Calculated properties

BeZn3S2Se2 (Amm2) / DFT (PBEsol) / static ε_r: 9.2